First-principles data

When the band of the Mo-N stretch of N bonded to Mo and Si (mixed with the twist of NH2 bonded to two Si; Si-N stretch of N bonded to Mo and Si; one mode per cell) at the reacting site after the step N-MoF5* + N2H4 → N-MoF4(NHNH2)* + HF (earlier: MoF6 binds at N-H and loses F as HF; one surface proton had also moved) on (0001)-oriented β-Si₃N₄ with 6.0 NH₂ and 6.0 NH surface species per nm² (cell area 1.5 nm²) is calculated with r2SCAN+rVV10 (remark: not checked against measurements; the product may have lower forms), the IR intensity per cell from the dynamic dipole normal to the surface is 170 km/mol. When the band of the skeletal bend at CH bonded to two C and Hf (the lower in wavenumber of 2 such; 2 modes per cell) at the reacting site after the step HfCp(NMe2)3 → Hf(C5H5)(NMe2)2* + NMe2* on bare Si(100), with buckled dimers (p(2×2)) (1.2 nm² cell) is calculated with PBEsol (remark: not checked against measurements; the product may have lower forms; rough, from few k-points), the integrated IR absorption intensity per cell, summed over both in-plane polarisations is 2.0 km/mol. When the band of the bend of CH bonded to two C and O (mixed with the C-C stretch of CH3 bonded to C; the lower in wavenumber of 2 such; one mode per cell) at the reacting site after the step AlMe2(OiPr) → AlMe(OiPr)* + Me* on Mo(110) (clean) (cell area 1.1 nm²) is calculated with PBEsol (remark: not checked against measurements; the product may have lower forms), the IR intensity per cell from the dynamic dipole normal to the surface is 0.5 km/mol. We ran r2SCAN+rVV10 on the band of the torsion of OH bonded to B (mixed with the skeletal bend at B bonded to three O; the lower in wavenumber of 2 such; 2 modes per cell) at the reacting site before the step B-O-H* + Hf(NMe2)4 → B-O-Hf(NMe2)3* + HNMe2 (earlier: BCl3 binds at O-H and loses Cl as HCl, then H2O replaces the grafted group's Cl with OH, releasing HCl (twice)) on α-cristobalite SiO2(101) with 4.9 single silanols per nm² (1.6 nm² cell) (remark: not checked against measurements; less sure, as it couples to atoms that were held) and found that its IR intensity per cell from the dynamic dipole normal to the surface is 92 km/mol. When the band of the umbrella of CH3 bonded to Al and Rh (one mode per cell) at the reacting site before the step Cl* + AlMe2* → AlMe2Cl (earlier: AlMe2Cl monomer dissociates at its bond to Cl) on bare Rh(111) (1.0 nm² cell) is calculated with r2SCAN+rVV10 (remark: not checked against measurements), the IR intensity per cell from the dynamic dipole normal to the surface is 0.2 km/mol. When the band of the symmetric C-H stretch of CH3 bonded to Si (3 modes per cell) at the reacting site after the step SiHMe3 → SiMe3* + H* on bare Ir(111) (1.0 nm² cell) is calculated with r2SCAN+rVV10 (remark: not checked against measurements; the product may have lower forms), the IR intensity per cell from the dynamic dipole normal to the surface is 0.7 km/mol. We ran rev-vdW-DF2 on the band of the umbrella of CH3 bonded to Si (3 modes per cell) at the reacting site after the step SiMe3(NMe2) → SiMe3* + NMe2* on bare hexagonal La₂O₃(0001) (cell area 1.2 nm²) (remark: not checked against measurements; the product may have lower forms) and found that its IR intensity per cell from the dynamic dipole normal to the surface is 12 km/mol. When the band of the rock of CH3 bonded to Si (mixed with the wag of SiH2 bonded to C and Si; 2 modes per cell) at the reacting site after the step SiH3CH3(g) → SiH2CH3* + H* (at the two atoms of one dimer (bare Si and bare Si)) on clean 2×1-reconstructed Si₀.₅Ge₀.₅(001) surface (cell area 2.5 nm²) is calculated with PBEsol (remark: not checked against measurements; the product may have lower forms), the IR intensity per cell from the dynamic dipole normal to the surface is 100 km/mol. We ran r2SCAN+rVV10 on the band of the Ga-O stretch of O bonded to Ga and Si (one mode per cell) at the reacting site after the step O-SiH2(NHtBu)* + H2O → O-SiH2(OH)* + tBuNH2 (earlier: SiH2(NHtBu)2 binds at O-H and loses NHtBu as tBuNH2) on a-InGaZnO₄ surface at a coverage of 6.9 OH/nm² (cell area 1.2 nm²) (remark: not checked against measurements; one small patch, and a learned potential made the glass; the product may have lower forms) and found that its IR intensity per cell from the dynamic dipole normal to the surface is 7.2 km/mol. We ran PBEsol on the band of the antisymmetric deformation of CH3 bonded to C (4 modes per cell) at the reacting site after the step ZnEt2 → ZnEt* + Et* on Ru(0001) (clean) (cell area 1.0 nm²) (remark: not checked against measurements; the product may have lower forms) and found that its IR intensity per cell from the dynamic dipole normal to the surface is 3.1 km/mol. We ran PBEsol on the band of the bend of GeH bonded to three Ge (4 modes per cell) beside the reacting site before the step H2S(g) → SH* + H* (at two bonded surface atoms (bare Ge and bare Ge)) on otherwise H-covered Ge(110) (1.4 nm² cell) (remark: not checked against measurements) and found that its IR intensity per cell from the dynamic dipole normal to the surface is 1.9 km/mol. We ran PBEsol on the band of the rock of CH3 bonded to Si (the 3rd highest in wavenumber of 3 such; one mode per cell) at the reacting site after the step SiMe3(NMe2) → SiMe3* + NMe2* on α-Al₂O₃(0001) surface without adsorbates (cell area 1.4 nm²) (remark: not checked against measurements; other bonds also changed, which the equation doesn't show; the product may have lower forms) and found that its IR intensity per cell from the dynamic dipole normal to the surface is 0.0 km/mol.